Simulation summary

compound  space group  system  functional  result
LiNi3Cu3Sn  Amm2  -  r²SCAN  unit-cell edge length a 4.190 angstrom; b-axis lattice constant 5.186 angstrom; c 9.044 angstrom; density ρ 8.321 g/cm^3; mean nearest-neighbour distance 2.510 angstrom
Al3P2As  Imm2  +2.4% biaxial strain in the (001) plane  LDA  unit-cell edge length a 3.990 angstrom; b-axis lattice constant 11.96 angstrom; c 5.365 angstrom; density ρ 2.824 g/cm^3; mean nearest-neighbour distance 2.386 angstrom; shortest P nearest-neighbour distance 2.374 angstrom